crystal, space group, case, method, computed bandgap energy [eV]
hexagonal AlB2(11-20) surface, "P6/mmm, hexagonal", 4.5 Å thick, PBEsol, 0.00
GaBO2S, Ima2, "(010) surface, 13.5 Å film", HSE06@PBE, 2.25